formula & system & method & remark & result \\
\hline
gaseous Sn(O2CH)2 & name: bis(formato)tin & ωB97M-V//ωB97X-D3(BJ) & - & tin 5p content of the orbital containing the added electron in the rearranged negative ion 94 %; ⟨r²⟩^(1/2) of the extra electron's orbital in the rearranged anion 2.0 Å \\
hexagonal gallium(III) nitride & hydrogen–vacancy defect pair (H$_{i}$–V$_{Ga}$), charge 0, spin 1, about Cs symmetry, nucleus: H with 1 N at 1.03 Å, part of the defect, 2.73 Å from the atom with the most spin & DD-PBE0 on HSE06 geometries & - & isotropic component of the ¹H hyperfine tensor 0.54 MHz; ¹H anisotropic hyperfine constant b (A∥ = a + 2b) -1.41 MHz; atomic spin population (Voronoi partitioning) 0.009 electrons \\
reaction cyclo[CH(Si)CHCHCHCH]* → (Cp)* + Si* on Si/Ti-terminated C54-TiSi2(131) (axes a < b < c) & - & rev-vdW-DF2 & the saddle is mainly another motion than the bond's breaking & transition-state Si–C bond length for the bond being broken 2.02 Å; absolute value of the transition-state imaginary frequency, frozen slab 38 cm^-1; Bader charge on the adsorbate in the transition state (net) -0.40 e; ZPE correction to the forward barrier 0.00 eV \\
abstraction IrCl₃(g) + SiH₃(g) → IrCl₂(g) + SiH₃Cl(g) & - & ωB97X-D3(BJ) & - & d(Ir-Cl) for the reacting bond of reactant 1 2.18 Å; MBO(Ir–Cl) for the reacting bond in the first reactant 1.14; Ir Hirshfeld charge (first reactant) 0.28 e \\
interstitial O at the coincidence interface of Al-terminated θ-CuAl2(001) with Ti(0001) & one solute atom per 1.08 nm², matched at 3:15 surface cells, rotated by 15°, Ti strained by 0.1% and -3.6% & r2SCAN & this method missed its lab check; an idealized interface, with no sites tried inside the Ti; the partner has distorted; the host has moments that may be an artifact; the interface was relaxed in a higher electronic state; the fracture surfaces are metastable; the conductor would break within itself first & ΔW$_{sep}$ per solute atom (Rice-Wang), solute on the Ti fracture surface, negative for embrittlement -1.08 eV; Δ(2γ_int), solute on the Ti fracture surface -0.16 J/m² \\
the gas-phase dissociation GaEtCl2 → GaEtCl + Cl & - & B2GP-PLYP-D3(BJ)//ωB97X-D3(BJ) & not checked against measurements & bond dissociation energy D_0 4.34 eV \\
Sm-doped, O-deficient tetragonal ZrO$_2$ (P42/nmc) with Sm on 6.25% of cation sites and compensating vacancies on 1.56% of O sites & fully relaxed, single Zr$_{30}$Sm$_2$O$_{63}$ SQS & r2SCAN & not checked against measurements & min(a$_{pc}$, b$_{pc}$, c$_{pc}$) 5.117 Å; intermediate axis length of the pseudocubic unit cell 5.126 Å; largest of the three pseudocubic cell lengths 5.216 Å \\
otherwise clean GaN(10-10) surface & reaction CH3* + H* → CH4(g) (recombinative desorption) at two bonded surface atoms (Sc-CH3 and N-H), 1.32 nm² supercell & RPBE//r²SCAN+rVV10 & not checked against measurements & reaction energy ΔE$_r$ to the isolated products 0.14 eV \\
XeF$_2$ adsorbed on the clean m-ZrO$_2$(-111) surface & coverage 0.75 per nm², reacted: split into Xe (on Zr) and 2 × F (on Zr), 2 Xe-F bonds opened & r²SCAN+rVV10 & not checked against measurements; other products may be lower & reactive adsorption energy relative to the gas-phase molecule (negative = exothermic) -2.93 eV \\
amorphous HfO2 with 6.7 OH per nm² & reaction Hf(NMe2)4 → HfC8H24N4(H)* (in which the surface's O-H bond parts, with what it took from the surface in brackets; Hf(NMe2)4 = tetrakis(dimethylamido)hafnium) at a full inhibitor layer of acetylacetone (enol) (bound by Hacac + OH* → C5H7O2* + H2O; 3.3 per nm²), 1.19 nm² cell, gas at 10 Pa & transition-state theory on rev-vdW-DF2//r²SCAN+rVV10 & not checked against measurements; one patch of a glass that a learned potential made; with estimated vibrations & Arrhenius activation energy for reaction from the adsorbed state (250 °C) 1.13 eV; log10 of the rate constant from the adsorbed state in s⁻¹ at 250 °C -2.2; log10 of the reverse rate constant in s⁻¹ at 250 °C 7.7; log10 of the forward rate per site in s⁻¹ at 250 °C, ignoring the reverse reaction -12.2 \\
NH$_2$/NH-terminated amorphous Si$_3$N$_4$ (4.3 NH$_2$/nm², 4.3 NH/nm²) & reaction N-H* + Hf(NO3)4 → N-Hf(NO3)3* + HNO3 at a full inhibitor layer of acetylacetone (enol) (bound by Hacac + NH2* → C5H7O2* + NH3; 3.4 per nm²), surface cell area 1.16 nm², p = 10 Pa & transition-state theory on r²SCAN+rVV10 & not checked against measurements; from a constrained structure, not a true saddle; its edge-sharing tetrahedra may be unusually reactive; one patch of a glass that a learned potential made; the final products' energy is unknown; the slab has a lower form; with estimated vibrations & log10(r$_{net}$ / s⁻¹) per site at 150 °C, competing reactions neglected -47.7; log10(r$_{net}$ / s⁻¹) per site at 250 °C, competing reactions neglected -37.3; log10(r$_{net}$ / s⁻¹) per site at 350 °C, competing reactions neglected -31.9 \\
the gas-phase reaction YCp2(nPr) → YCp2 + nPr & - & a collision-limit estimate on ωB97M-V//PBE0-D3(BJ) & not checked against measurements & log10 of an upper bound on the high-pressure rate constant in s⁻¹ at 200 °C -11.8; log10 of an upper bound on the high-pressure rate constant in s⁻¹ at 300 °C -6.2; log10 of an upper bound on the high-pressure rate constant in s⁻¹ at 400 °C -2.2 \\